First-principles data

According to r²SCAN, YMgO (Cmce) has a bulk modulus of 59 GPa.